{"compound": "NbNi9Al2", "space_group": "P4/mmm", "method": "r2SCAN meta-GGA", "permittivity at 633 nm (ε1)": -8.1, "permittivity at 633 nm (ε2)": 29}
{"compound": "tetragonal NiCo₂Fe", "space_group": "I4̄m2, #119", "method": "r2SCAN meta-GGA", "permittivity at 633 nm (ε1)": -7.4, "permittivity at 633 nm (ε2)": 26}
{"compound": "ScPdSn4", "space_group": "I4/mcm", "method": "r2SCAN meta-GGA", "permittivity at 633 nm (ε1)": -4.4, "permittivity at 633 nm (ε2)": 23}
{"compound": "orthorhombic Zn₅Pt₆Hf", "space_group": "Cmmm, #65", "method": "r2SCAN meta-GGA", "permittivity at 633 nm (ε1)": 1.4, "permittivity at 633 nm (ε2)": 19}
{"compound": "Ti2CoPd", "space_group": "P4/mmm", "method": "r2SCAN meta-GGA", "permittivity at 633 nm (ε1)": 3.2, "permittivity at 633 nm (ε2)": 11}
{"compound": "LaMg4Rh", "space_group": "Pmma", "method": "r2SCAN meta-GGA", "permittivity at 633 nm (ε1)": -9.5, "permittivity at 633 nm (ε2)": 14}
{"compound": "rhombohedral Pt₂Pd₂Rh", "space_group": "R3̄m, #166", "method": "r2SCAN meta-GGA", "permittivity at 633 nm (ε1)": -21, "permittivity at 633 nm (ε2)": 23}
{"compound": "rhombohedral YBaSe₂", "space_group": "R3m, #160", "method": "r2SCAN+rVV10", "permittivity at 633 nm (ε1)": 1.0, "permittivity at 633 nm (ε2)": 1.5}
{"compound": "cubic IrNiP", "space_group": "F4̄3m, #216", "method": "r2SCAN meta-GGA", "permittivity at 633 nm (ε1)": -6.6, "permittivity at 633 nm (ε2)": 16}
{"compound": "La2Rh3", "space_group": "Fdd2", "method": "r2SCAN meta-GGA", "permittivity at 633 nm (ε1)": 2.4, "permittivity at 633 nm (ε2)": 26}
{"compound": "LuIrGe", "space_group": "Pnma", "method": "r2SCAN meta-GGA", "permittivity at 633 nm (ε1)": 7.3, "permittivity at 633 nm (ε2)": 15}
{"compound": "ScTaRh6", "space_group": "Fm-3m", "method": "r2SCAN meta-GGA", "permittivity at 633 nm (ε1)": -4.4, "permittivity at 633 nm (ε2)": 24}
{"compound": "orthorhombic CuZr₃", "space_group": "Imm2, #44", "method": "r2SCAN meta-GGA", "permittivity at 633 nm (ε1)": -3.4, "permittivity at 633 nm (ε2)": 22}
{"compound": "rhombohedral Zr₂AsTe₂", "space_group": "R3̄m, #166", "method": "r2SCAN+rVV10", "permittivity at 633 nm (ε1)": 7.8, "permittivity at 633 nm (ε2)": 13}
{"compound": "orthorhombic AuAgHf₄N₂", "space_group": "Amm2, #38", "method": "r2SCAN meta-GGA", "permittivity at 633 nm (ε1)": -0.21, "permittivity at 633 nm (ε2)": 23}
{"compound": "InHfTe2", "space_group": "P-3m1", "method": "r2SCAN+rVV10", "permittivity at 633 nm (ε1)": -0.74, "permittivity at 633 nm (ε2)": 8.3}
{"compound": "tetragonal AlZr", "space_group": "P4/mmm, #123", "method": "r2SCAN meta-GGA", "permittivity at 633 nm (ε1)": 1.4, "permittivity at 633 nm (ε2)": 17}
{"compound": "hexagonal InTiCu₂", "space_group": "P6₃/mmc, #194", "method": "r2SCAN meta-GGA", "permittivity at 633 nm (ε1)": 5.5, "permittivity at 633 nm (ε2)": 19}
{"compound": "cubic GaZnCa₂", "space_group": "Fm3̄m, #225", "method": "r2SCAN meta-GGA", "permittivity at 633 nm (ε1)": -6.7, "permittivity at 633 nm (ε2)": 13}
{"compound": "Ir2PdZn6", "space_group": "P-31m", "method": "r2SCAN meta-GGA", "permittivity at 633 nm (ε1)": -7.8, "permittivity at 633 nm (ε2)": 12}
{"compound": "Y4Ir3Cu", "space_group": "P4/mmm", "method": "r2SCAN meta-GGA", "permittivity at 633 nm (ε1)": -4.7, "permittivity at 633 nm (ε2)": 9.8}
{"compound": "hexagonal Cu₃SrS₃", "space_group": "P6₃/m, #176", "method": "r2SCAN meta-GGA", "permittivity at 633 nm (ε1)": 3.1, "permittivity at 633 nm (ε2)": 0.75}
{"compound": "cubic MnCrNbTa", "space_group": "F4̄3m, #216", "method": "r2SCAN meta-GGA", "permittivity at 633 nm (ε1)": 12, "permittivity at 633 nm (ε2)": 30}
{"compound": "tetragonal CuTiHf₂", "space_group": "P4/mmm, #123", "method": "r2SCAN meta-GGA", "permittivity at 633 nm (ε1)": -10, "permittivity at 633 nm (ε2)": 24}
{"compound": "Ta2Zn3Al", "space_group": "P63/mmc", "method": "r2SCAN meta-GGA", "permittivity at 633 nm (ε1)": 5.7, "permittivity at 633 nm (ε2)": 20}
{"compound": "tetragonal Pd₃Mg₅", "space_group": "I4/mcm, #140", "method": "r2SCAN meta-GGA", "permittivity at 633 nm (ε1)": -12, "permittivity at 633 nm (ε2)": 7.0}
{"compound": "BaSrPtAu", "space_group": "P3m1", "method": "r2SCAN meta-GGA", "permittivity at 633 nm (ε1)": -3.0, "permittivity at 633 nm (ε2)": 7.9}
{"compound": "Y2Ir4GaGe3", "space_group": "P-4m2", "method": "r2SCAN meta-GGA", "permittivity at 633 nm (ε1)": -0.46, "permittivity at 633 nm (ε2)": 16}
{"compound": "tetragonal Al₂PtRu", "space_group": "P4/mmm, #123", "method": "r2SCAN meta-GGA", "permittivity at 633 nm (ε1)": 4.7, "permittivity at 633 nm (ε2)": 19}
{"compound": "orthorhombic MoTi₂Si₆", "space_group": "C222, #21", "method": "r2SCAN meta-GGA", "permittivity at 633 nm (ε1)": 15, "permittivity at 633 nm (ε2)": 14}
{"compound": "orthorhombic Ni₂MgSi", "space_group": "Pnma, #62", "method": "r2SCAN meta-GGA", "permittivity at 633 nm (ε1)": -4.0, "permittivity at 633 nm (ε2)": 16}
{"compound": "hexagonal Al₃PtU₂", "space_group": "P6₃/mmc, #194", "method": "r2SCAN meta-GGA", "permittivity at 633 nm (ε1)": -1.4, "permittivity at 633 nm (ε2)": 26}